Computed values

Compound & Symmetry & Case & Theory & Remark & Result \\
\hline
Ni1 Pt2 W1 & Pmmm, No. 47 & - & EAM (force field) & - & K_0 209 GPa \\
Au1 Mo1 V2 & P4/nmm, No. 129 & - & MACE-MPA-0 (machine-learned potential) & without LO-TO splitting & ω_max(Γ) 280 1/cm \\
Ir3 Sc2 Zn1 & P-3m1, No. 164 & - & LDA & - & density of states within about 0.2 eV of the Fermi energy 0.310 states/eV per atom \\
Pt2 Sc1 Si2 & I4/mmm, No. 139 & on the lattice of ScNi2Si2 & HISS & - & lowest ω_opt(Γ) (< 0 if imaginary) 75.75 1/cm \\
Cl1 Mg1 P1 Sr1 & P3m1, No. 156 & - & r²SCAN & - & ρ 2.769 g/cm³; mean nearest-neighbour (NN) spacing 2.650 Å; a 4.235 Å; length of lattice vector c 6.886 Å; average distance from the Mg site to its 4 nearest neighbors 2.568 Å \\
V4In3 & P6/mmm & on the lattice of Ti4In3 & GGA-PBEsol & - & density of states within about 0.2 eV of the Fermi energy 1.137 states/eV per atom \\
Mg1 Se1 Te1 Zn1 & I2_12_12_1, No. 24 & at 8 GPa & HSE & - & cell volume per atom 24.5 Å^3/atom \\
Al2 C2 Sr1 & P-3m1, No. 164 & -0.5% biaxial strain in the (0001) plane & LDA & - & calculated direct gap E_g,dir 1.292 eV \\